According to PET-OMAD-S (machine-learned potential), In8P7Sb (P-4m2) has a cell volume per atom of 26 Å³/atom.